Zn₈S₇Se in P4̄m2, #115, substitutional In on the Zn site (In_Zn) (site 3 of 4), with 6.25% indium; r2SCAN+D3(BJ) (remark: doubtful: the moment doesn't fit the electron count, so bands are partly filled on this k-mesh); net spin moment of the cell: 0.750 μB; largest spin moment on one atom: 0.189 μB
BeZnS₂ in I4̄2d, #122, substitutional Ga on the Zn site (Ga_Zn), sublattice concentration 1/8; DFT (r2SCAN) (remark: doubtful); net spin moment of the cell: 0.108 μB; largest spin moment on one atom: 0.036 μB
Sr₃Bi₂Se₆ in R3̄m, #166, neutral Se vacancy (V_Se) (next to 6 Sr), simulation box of 33 atoms; vdW-DF-cx; net spin moment of the cell: 0.000 μB; largest spin moment on one atom: 0.000 μB
LiZrRhSn in F4̄3m, #216, substitutional Ni on the Rh site (Ni_Rh), sublattice concentration 1/8; TASK; net spin moment of the cell: 0.985 μB; largest spin moment on one atom: 0.174 μB
HfO2 in Pca21, Y substituting for Hf, 12.5% Y; DFT (r2SCAN); net spin moment of the cell: 1 μB; largest spin moment on one atom: 0.209 μB
Cu₂MnSiSe₄ in I4̄2m, #121, neutral interstitial Li atom (Liᵢ), simulation box of 32 atoms; DFT (r2SCAN); net spin moment of the cell: 19.07 μB; largest spin moment on one atom: 4.340 μB
In₂Ga₃AlN₆ in R3, #146, substitutional C on the N site (C_N) (site 4 of 4), sublattice concentration 1/12; DFT-PBEsol (remark: doubtful: the moment doesn't fit the electron count, so bands are partly filled on this k-mesh); net spin moment of the cell: 0.822 μB; largest spin moment on one atom: 0.178 μB
Ba₂La₂CoTe₂O₁₂ in R3̄, #148, neutral O vacancy (V_O) (next to 1 Te), simulation box of 38 atoms; r2SCAN+rVV10; net spin moment of the cell: 6 μB; largest spin moment on one atom: 2.632 μB
Ga4Al3AsSb6 in P1, neutral As-on-Al antisite (site 1 of 3), 42-atom cell; AM05; net spin moment of the cell: 0.000 μB; largest spin moment on one atom: 0.000 μB
AgH₃NBr in P2₁/m, #11, substitutional C on the N site (C_N), sublattice concentration 1/12; optB88-vdW; net spin moment of the cell: 1 μB; largest spin moment on one atom: 0.249 μB
NiBiAsO₅ in P1̄, #2, substitutional Ag on the Ni site (Ag_Ni), sublattice concentration 1/4; optB88-vdW; net spin moment of the cell: 7 μB; largest spin moment on one atom: 1.609 μB
Sc₃IrO₆ in R3̄, #148, substitutional Ca on the Sc site (Ca_Sc), sublattice concentration 1/12; DFT (LDA); net spin moment of the cell: 1 μB; largest spin moment on one atom: 0.309 μB
BiAlO₃ in P4mm, #99, substitutional Cd on the Al site (Cd_Al), sublattice concentration 1/8; DFT-PBEsol (remark: doubtful: the moment doesn't fit the electron count, so bands are partly filled on this k-mesh); net spin moment of the cell: 0.521 μB; largest spin moment on one atom: 0.043 μB
FrLiZnPo₂ in I4̄m2, #119, substitutional Bi on the Po site (Bi_Po), sublattice concentration 1/10; DFT (r2SCAN); net spin moment of the cell: 1 μB; largest spin moment on one atom: 0.312 μB
bixbyite indium oxide, substitutional Mn on the In site (Mn_In) (site 1 of 2), sublattice concentration 1/16; DFT-PBEsol; net spin moment of the cell: 3.926 μB; largest spin moment on one atom: 3.335 μB
Cd4Se3Te in Pc, Sb substituting for Se (site 1 of 3), 1 in 12; hybrid DFT (HSE06) (remark: doubtful); net spin moment of the cell: 1 μB